Calculated properties

Q: What does DFT (PBEsol) give for MnFe3Pt2Pd2 in Pmmm, orthorhombic?
A: The D_calc is 12.67 g cm⁻³, the average nearest-neighbor distance is 2.614 Å, the a is 3.656 Å, the b-axis lattice constant is 3.872 Å, the unit cell dimension c is 7.642 Å and the mean Pd-site bond distance (CN = 12) is 2.706 Å.

Task: estimate the DFT (PBEsol) result for MgCd2O3 in P3m1, trigonal.
Answer: D_calc 5.543 g cm⁻³, average nearest-neighbor distance 2.089 Å, a 3.485 Å, unit cell dimension c 16.93 Å and mean Cd-site bond distance (CN = 4) 2.177 Å

Q: What does DFT (PBE) give for Al2PSb in R3m?
A: The D_calc is 3.395 g cm⁻³, the average nearest-neighbor distance is 2.468 Å, the a is 4.142 Å, the unit cell dimension c is 20.41 Å and the mean Sb-site bond distance (CN = 4) is 2.629 Å.

Task: estimate the DFT (PBEsol) result for In3Ga2AlSb6 in P3m1, trigonal.
Answer: D_calc 5.417 g cm⁻³, average nearest-neighbor distance 2.712 Å, a 4.460 Å, unit cell dimension c 22.09 Å and mean Sb-site bond distance (CN = 4) 2.743 Å